Computed values

Formula	System	Functional	Remark	Result
conversion of aqueous [Ni(H2O)6]²⁺ to [Ni(H2NSO3)(H2O)5]⁺ by uptake of H2NSO3⁻ and loss of H2O	ligand, in any protonation state: sulfamate	ωB97M-V/SMD//B3LYP-D4 with no outer waters	this method missed its lab check; the method's mean absolute error on like measurements is 8.1 log units; a structure keeps a stray imaginary mode	log10 of the binding constant at 25 °C 3.7; standard Gibbs energy of reaction at 25 °C -20.8 kJ/mol
the aqueous equilibrium [Ru(H2O)6]³⁺ + NO3⁻ ⇌ [Ru(NO3)(H2O)5]²⁺ + H2O	ligand, in any protonation state: nitrate	ωB97M-V/C-PCM//B3LYP-D4 with no outer waters	the same calculation in ωB97M-V/SMD missed its lab check	log10 of the binding constant at 25 °C 12.5
[TeF4(H2O)] + F⁻ = [TeF5]⁻ + H2O in water	-	r²SCAN-D4/SMD//B3LYP-D4 with no outer waters	the same calculation in ωB97M-V/SMD missed its lab check; the method's mean absolute error on like measurements is 8.8 log units	log10 of the binding constant at 25 °C 21.5
the aqueous equilibrium [Ni(H2O)6]²⁺ + C3H3NS ⇌ [Ni(C3H3NS)(H2O)5]²⁺ + H2O	ligand, in any protonation state: thiazole	ωB97M-V/C-PCM//B3LYP-D4 with no outer waters	the same calculation in ωB97M-V/SMD missed its lab check	log10 of the binding constant at 25 °C 3.5
displacement of 2 H2O from [Cd(H2O)7]²⁺(aq) by C6H5N3(aq) to form [Cd(C6H5N3)(H2O)5]²⁺(aq)	ligand, in any protonation state: benzotriazole	PBE0-D3(BJ)/SMD//B3LYP-D4 with 12 explicit outer waters	the same calculation in ωB97M-V/SMD missed its lab check; the method's mean absolute error on like measurements is 2.2 log units	log10 of the binding constant at 25 °C 4.0
the aqueous equilibrium [Ce(H2O)9]⁴⁺ + F⁻ ⇌ [CeF(H2O)7]³⁺ + 2 H2O	-	LC-ωPBE-D3(BJ)/SMD//B3LYP-D4 with no outer waters	the same calculation in ωB97M-V/SMD missed its lab check; the method's mean absolute error on like measurements is 8.8 log units	log10 of the binding constant at 25 °C 29.9
reaction [Ba(H2O)9]²⁺ + C2H6O7P2²⁻ ⇌ [Ba(C2H6O7P2)(H2O)6] + 3 H2O in aqueous solution	ligand, in any protonation state: 1-hydroxyethane-1,1-diphosphonate	ωB97M-V/SMD//B3LYP-D4 with 12 explicit outer waters	this method missed its lab check; the method's mean absolute error on like measurements is 1.8 log units	log10 of the binding constant at 25 °C 0.7; standard Gibbs energy of reaction at 25 °C -3.9 kJ/mol
solution-phase equilibrium C3H6NO2⁻ + [Cu(H2O)6]²⁺ ⇌ [Cu(C3H6NO2)(H2O)4]⁺ + 2 H2O (solvent: water)	ligand, in any protonation state: L-alaninate	ωB97M-V/C-PCM//B3LYP-D4 with no outer waters	the same calculation in ωB97M-V/SMD missed its lab check	log10 of the binding constant at 25 °C 23.7
the aqueous equilibrium [SnCl(H2O)5]³⁺ + Cl⁻ ⇌ [SnCl2(H2O)4]²⁺ + H2O	-	ωB97M-V/SMD//B3LYP-D4 with no outer waters	this method missed its lab check; the method's mean absolute error on like measurements is 8.1 log units	log10 of the binding constant at 25 °C 18.4; standard Gibbs energy of reaction at 25 °C -105.1 kJ/mol
conversion of aqueous [Ni(H2O)6]²⁺ to [Ni(C3H4N2)(OH)(H2O)4]⁺ by uptake of C3H3N2⁻ and loss of H2O	ligand, in any protonation state: pyrazole	PBE0-D3(BJ)/SMD//B3LYP-D4 with no outer waters	the same calculation in ωB97M-V/SMD missed its lab check; the method's mean absolute error on like measurements is 8.8 log units	log10 of the binding constant at 25 °C 14.3
conversion of aqueous [Ru(H2O)6]²⁺ to [Ru(C6H4N3)(H2O)5]⁺ by uptake of C6H4N3⁻ and loss of H2O	ligand, in any protonation state: benzotriazole	ωB97M-V/C-PCM//B3LYP-D4 with no outer waters	the same calculation in ωB97M-V/SMD missed its lab check	log10 of the binding constant at 25 °C 17.5
[Ni(H2O)6]²⁺ + C4H2O4²⁻ = [Ni(C4H2O4)(H2O)5] + H2O (aqueous)	ligand, in any protonation state: maleate	PBE0-D3(BJ)/SMD//B3LYP-D4 with no outer waters	the same calculation in ωB97M-V/SMD missed its lab check; the method's mean absolute error on like measurements is 8.8 log units	log10 of the binding constant at 25 °C 12.8
solution-phase equilibrium CH2N5⁻ + [Sn(H2O)5]²⁺ ⇌ [Sn(CH3N5)(OH)(H2O)2]⁺ + 2 H2O (solvent: water)	ligand, in any protonation state: 5-aminotetrazolate	PBE0-D3(BJ)/SMD//B3LYP-D4 with 12 explicit outer waters	the same calculation in ωB97M-V/SMD missed its lab check; the method's mean absolute error on like measurements is 2.2 log units	log10 of the binding constant at 25 °C 0.6
[Co(H2O)6]³⁺(aq) + C6H5N3(aq) ⇌ [Co(C6H5N3)(H2O)5]³⁺(aq) + H2O	ligand, in any protonation state: benzotriazole	r²SCAN-D4/SMD//B3LYP-D4 with 12 explicit outer waters	the same calculation in ωB97M-V/SMD missed its lab check; the method's mean absolute error on like measurements is 1.9 log units	log10 of the binding constant at 25 °C 3.5
complexation equilibrium [Pb(HO2)(H2O)4]⁺ + HO2⁻ ⇄ [Pb(HO2)(H2O2)(OH)] + 3 H2O in water	ligand, in any protonation state: peroxide	LC-ωPBE-D3(BJ)/SMD//B3LYP-D4 with no outer waters	the same calculation in ωB97M-V/SMD missed its lab check; the method's mean absolute error on like measurements is 8.8 log units	log10 of the binding constant at 25 °C 13.1
conversion of aqueous [Ga(NO3)(H2O)5]²⁺ to [Ga(NO3)2(H2O)4]⁺ by uptake of NO3⁻ and loss of H2O	ligand, in any protonation state: nitrate	DLPNO-CCSD(T)/CBS//B3LYP-D4 plus ωB97M-V/SMD solvation with no outer waters	the same calculation in ωB97M-V/SMD missed its lab check; the method's mean absolute error on like measurements is 9.5 log units	log10 of the binding constant at 25 °C 2.6